First-principles data

LiAgCu (Imm2), lattice parameters set to AuAgCu values / SOGGA (remark: doubtful) / ⟨vF⟩ 8.956 10⁵ m/s
Mg2AgAlSe4 (I-42m), under biaxial strain of +2.4% in the (001) plane, other dimensions fixed / r²SCAN / ΔE vs. the undeformed cell 10.15 meV atom⁻¹ / direction-averaged in-plane stress σip (positive for tension) 2.515 GPa
CuInSiO4 (Imma) / PBEsol+D3(BJ) (remark: doubtful: the gap is so narrow that the bands may be inverted) / conduction-band effective mass 0.71 m0
InAl3BN5 (R3m) / PET-OMat-S (machine-learned potential) / stiffness matrix element C11 83.54 GPa / stiffness matrix element C12 348.6 GPa / stiffness matrix element C13 80.30 GPa / stiffness matrix element C33 471.4 GPa / stiffness matrix element C44 63.64 GPa
CsRbLi2Hg2Se4 (Cmm2), on the lattice of CsRbLi2Hg2Te4 / vdW-DF3-opt2 / calculated minimum direct energy gap 1.685 eV
Sn2Cl3Br (Cmcm) / rVV10 (remark: doubtful) / conduction-band effective mass 0.63 m0
MgYSn2 (P4/mmm), shear strain of +1.5% between the [001] and [110] directions / HSE06 / electronic density of states near the Fermi level (within about 0.2 eV) 0.456 states/eV per atom / ⟨vF⟩ 6.923 10⁵ m/s / ΔE vs. the undeformed cell 0.494 meV atom⁻¹ / τ 0.320 GPa
Sr2AuAs (R-3m) / MACE-MPA-0 (machine-learned potential) (remark: without LO-TO splitting) / ω_max(Γ) 137 cm^-1
TiRh2Zn (P4/mmm) / PBEsol / ab-plane ρ × λ 28.34 10⁻¹⁶ Ω m² / VRH Poisson's ratio 0.333 / polycrystalline P-wave velocity 5.706 km/s / S-wave velocity of the polycrystalline material 2.853 km/s / Debye temperature derived from elastic moduli 398.0 K
RbTlCu2I4 (I222) / PBEsol / V/N 36.5 Å³/atom
Ca3S2Te (P-3m1), under biaxial strain of -2.25% in the (0001) plane, other dimensions fixed / PET-OMat-S (machine-learned potential) / lowest zone-center optical phonon frequency (negative if imaginary) 94.87 cm^-1
Al4NPAs2 (Pm) / r²SCAN (remark: without LO-TO splitting) / ω_max(Γ) 626 cm^-1
Zn3Hg2Te5 (R3m) / PBEsol / lowest zone-center optical phonon frequency (negative if imaginary) 18.71 cm^-1
beta-tungsten disilicide / SCAN / calculated band gap 0.24 eV [observed: WSi2 (hexagonal, P6222): band gap = 0.4 eV (film, resistivity vs temperature)]
CuGa7 (Fm-3m) / HSE12 / V/N 17.1 Å³/atom
Ta2MoZn (P4/mmm) / r²SCAN / lattice constant a 3.272 angstrom / unit cell dimension c 6.094 angstrom / calculated density 13.32 g/cm³ / average nearest-neighbor distance 2.765 angstrom